Crystal; Symmetry; Method; Result
SnPbSr; C2/m; DFT (r2SCAN); "density 6.86 g/cm³; cohesive energy 3.13 eV/atom; states at Fermi level 0.519 per eV per atom"
Os3Eu2B5; C2; DFT (r2SCAN); "density 10.81 g/cm³; energy above competing phases -63 meV/atom; cohesive energy 6.44 eV/atom; states at Fermi level 0.57 per eV per atom"